r2SCAN ΔSCF on r2SCAN+rVV10 geometries run on α-cristobalite SiO2(101) with 4.9 single silanols per nm², C atom (in C5H14InO; bonded to H, O and 2 C) of reacted InMe2(OiPr) (turned into C5H14InO (with H from the slab, on O)), coverage 0.61 per nm² (remark: not checked against measurements; other products may be lower) finished: core-level C 1s binding-energy shift (relative to C bonded to H, O and 2 C in gaseous InMe2(OiPr)) = 1.39 eV, initial-state part of the C 1s shift (relative to C bonded to H, O and 2 C in gaseous InMe2(OiPr)) = 1.84 eV, final-state (screening) part of the C 1s shift (relative to C bonded to H, O and 2 C in gaseous InMe2(OiPr)) = -0.45 eV
r2SCAN ΔSCF on r2SCAN+rVV10 geometries run on bare Ru(0001), C atom (in C9H15Pt; bonded to 2 H and C, and to Ru of the surface) of the adsorbed product of the step Pt(MeCp)Me3 → C9H15Pt* + H* (Pt(MeCp)Me3 dissociates at a C-H bond of the ring's methyl), coverage 0.99 per nm² (remark: not checked against measurements; the product may have lower forms) finished: core-level C 1s binding-energy shift (relative to C bonded to 3 H and C in gaseous Pt(MeCp)Me3, after adding the adsorbate-free surface's work function) = -2.06 eV, initial-state part of the C 1s shift (relative to C bonded to 3 H and C in gaseous Pt(MeCp)Me3, after adding the adsorbate-free surface's work function) = 1.11 eV, final-state (screening) part of the C 1s shift (relative to C bonded to 3 H and C in gaseous Pt(MeCp)Me3, after adding the adsorbate-free surface's work function) = -3.17 eV
PBEsol ΔSCF on r2SCAN+rVV10 geometries run on clean Mo(110) surface, C atom (in C2H6Ga; bonded to 3 H and Ga, and to Mo of the surface) of the adsorbed product of the step GaMe3 → GaMe2* + Me*, surface coverage 0.89 nm⁻² (remark: not checked against measurements; the product may have lower forms) finished: C 1s binding energy shift with respect to C bound to 3 H and one Ga in gaseous trimethylgallium after addition of the adsorbate-free substrate's work function = -1.41 eV
r2SCAN ΔSCF on r2SCAN+rVV10 geometries run on monoclinic HfO₂(-111) hydroxylated to 2.3 bridged and 2.3 terminal OH groups/nm², C atom (bonded to 3 H and C) of intact adsorbed EtSH, surface coverage 0.76 nm⁻² (remark: not checked against measurements) finished: ΔE_B(C 1s) relative to C bonded to 3 H and C in C2H5SH(g) = -0.72 eV, initial-state part of the C 1s shift (relative to C bonded to 3 H and C in gaseous EtSH) = 0.41 eV, final-state (screening) part of the C 1s shift (relative to C bonded to 3 H and C in gaseous EtSH) = -1.13 eV